DFT results

Within r²SCAN molecular dynamics, one impact of a neutral 25 eV Ar atom on bare a-InGaZnO4 surface (normal impact, in-plane distance from the aim point 1.57 Å for Ga (depth 1.9 Å) and 1.76 Å for O (depth 2.2 Å), sample at 0 K, depths referenced to the topmost host atom, negative outward) (remark: one trajectory, not a mean; a learned potential made the glass) is found to have a depth of the projectile (at 31.7 fs) of 1.50 Å, a depth of the projectile (at 38.5 fs) of 2.09 Å, a depth of the projectile (at 60.5 fs) of 3.66 Å, a depth of the projectile (at 100.4 fs) of 5.16 Å, a depth of the projectile (at 155.4 fs) of 5.67 Å and a depth of the projectile (at 255.9 fs) of 4.49 Å.